{"formula": "cubic C (carbon)", "sg": "Fd3̄m", "case": "substitutional Li (Li_{C}), charge 0, spin 3/2, about C3v symmetry, nucleus: C with 3 C at 1.49 Å and 1 Li at 1.78 Å, 2.93 Å from the atom with the most spin, mean of 3 alike", "xc": "DFT-HSE06", "¹³C Fermi contact term a [MHz]": 35.3, "b(¹³C) (where A∥ = a + 2b) [MHz]": 18.0, "spin-up minus spin-down electron count in the atom's Voronoi cell [electrons]": 0.440, "PAW-sphere s spin population of the atom [electrons]": 0.024, "PAW-sphere p spin population of the atom [electrons]": 0.290}